Simulation summary

InGaZnO4 quenched into the amorphous state at 270 K ps⁻¹, O atom (neighbours Ga at 1.90 Å (which has 5 O), Zn at 1.98 Å (4 O), Zn at 2.05 Å (4 O), In at 2.19 Å (5 O)), pristine, quenched model 1, 1 eV broadening, energies calibrated against the measured ZnO peak | r2SCAN with half a core hole (remark: not checked against measurements; a learned potential made the glass) | O K-edge XAS peak cross-section (1st of 3 peaks) 1.06 Mb | O K-edge absorption cross section at the 2nd of 3 peaks 1.17 Mb | O K-edge NEXAFS cross section at the 3rd of 3 maxima 1.08 Mb